compound, space group, system, measured, functional, remark, result
Cd2MgSe3(10-10), No. 186, 3.8 Å film, -, DFT (PBE), -, ⟨dNN⟩ 2.567 Å; film thickness (nucleus to nucleus) 2.035 Å; smallest interatomic separation 2.527 Å
HgLiP, No. 160, "neutral vacancy on the Hg sublattice (VHg), under +3% of biaxial strain in the (111) plane, 24-atom cell, from the pure elements", -, PBEsol+D3(BJ), doubtful: it includes the strain energy of another functional's geometry, defect formation enthalpy ΔHf 2.0 eV
NiLa2O4, No. 69, -, -, PBE+U, doubtful: the cell isn't fully relaxed, magnetic moment per atom 0.1 μ_B/atom
MnP-type palladium monosilicide, -, "Pd-site Au (AuPd), 1 in 16", -, DFT (PBEsol), -, N(E) within ~0.4 eV of EF 0.286 states/eV per atom
gamma-gallium selenide, -, "freestanding sheet, 2 layers", GaSe (phase not stated): electron affinity 3.35 eV, HSE06@PBE, -, conduction band minimum below the vacuum level 3.6 eV
Hg2Cd2SeTe3(11-20), No. 156, 9.1 Å film, -, DFT (PBEsol), -, ⟨dNN⟩ 2.711 Å; film thickness (nucleus to nucleus) 7.475 Å; smallest interatomic separation 2.581 Å
AlGaP2, No. 115, "neutral vacancy on the P sublattice (VP) (next to 4 Al), 32-atom cell, from the pure elements", -, PET-OMat-S (machine-learned potential), -, defect formation enthalpy ΔHf 3.8 eV
Ni2PtCoFe4, No. 123, -, -, r2SCAN meta-GGA, -, N(E) within ~0.4 eV of EF 0.724 states/eV per atom; DOS spin polarization near EF -62.51 %; highest spin magnetic moment among all atomic sites 2.968 μ_B